Simulation summary

crystal	system	method	remark	base-10 logarithm of the surface mass-transport coefficient δD in cm³ s⁻¹ across [-110] at 100 °C, stoichiometric material	base-10 logarithm of the surface mass-transport coefficient δD in cm³ s⁻¹ across [-110] at 300 °C, stoichiometric material	base-10 logarithm of the surface mass-transport coefficient δD in cm³ s⁻¹ across [-110] at 400 °C, stoichiometric material
Si vacancy on Ni/Si-terminated fluorite NiSi2(110)	unreconstructed	RPBE + transition-state theory with r2SCAN vibrations	the same calculation in r2SCAN missed its lab check on pure metals' adatoms; which defect holds an off-stoichiometry is unsure; this ideal face wouldn't be stable in equilibrium	-34.4	-24.9	-22.2